Computed values

With rev-vdW-DF2, we obtain for antimony replacing one titanium atom 1.3 Å below the silicon-terminated (021) face of C49-TiSi2 (a < c < b, Sb relaxes to an off-lattice position) (remark: this method missed its lab check on pure metals; the real surface would probably be partly covered by its own adatoms; reference state: metastable, as a structure with a displaced host atom lies over 1 eV lower) an impurity segregation energy, E(this site) − E(same site type 4.5 Å deep) of -3.26 eV.